DFT results

CdIn32Sn8S31 (space group P1, #1)
functional: r²SCAN
net magnetization: 0.0 μB per atom

Ni2Pt (space group I4/mmm)
functional: r²SCAN
remark: the magnetic order is undecided
net magnetization: 0.6 μB per atom

Pt6Cu5As (space group Immm, #71)
functional: r²SCAN
net magnetization: 0.0 μB per atom

NdCuZn (space group Pnma, #62)
functional: r²SCAN
remark: 4f moments left out
net magnetization: 0.0 μB per atom

Ca20PbHgSn6As6Se18 (space group P-31m, #162)
functional: GGA-PBEsol
net magnetization: 0.0 μB per atom

PbO (space group Ibam)
functional: r²SCAN+rVV10
net magnetization: 0.0 μB per atom

Rb2In4Se7 (space group P31c, #159)
functional: r²SCAN+rVV10
net magnetization: 0.0 μB per atom

Ta2PdC (space group P-3m1)
functional: r²SCAN
net magnetization: 0.0 μB per atom